Simulation summary

| Formula | Symmetry | System | Theory | Result |
|---|---|---|---|---|
| Zr4AsN4Br2(0001) surface | R-3m, #166 | - | r2SCAN+rVV10 | electron work function 5.77 eV |
| BaFe3PtSb12 | R-3 | temperature: 300, grain: 50 | Boltzmann equation in the hybrid HSE06 | orientationally averaged κph at T = 300 K from the BTE with HSE06 force constants 8.26 W/m·K; lowest directional lattice thermal conductivity at 300 K from the Boltzmann transport equation with HSE06 8.21 W/m·K; ratio of maximum to minimum directional lattice thermal conductivity at 300 K from the Boltzmann transport equation with HSE06 1.02; average phonon broadening relative to mode frequency at 300 K from the BTE with the HSE06 hybrid functional 0.46 %; HSE06 BTE fraction of phonon thermal conductivity arising from intermode tunneling at 300 K 1.75 %; directionally averaged HSE06 κL at 300 K with 50 nm grains 3.2 W/m·K |
| MgHf3B8 | Pmmm | (011) surface | DFT-r2SCAN | specific surface energy 2.69 J/m² |
| Ac4AsS3 | Cmmm, #65 | - | DFT-r2SCAN | minimum ħω_p over polarizations 4.41 eV; intermediate-to-maximum principal plasma frequency ratio 0.99; solar absorptance αs (flat surface) 42 %; daylight transmittance at a film thickness of 200 nm 13 %; −ε1/ε2 at 555 nm 0.00; reflectance at 555 nm 4 % |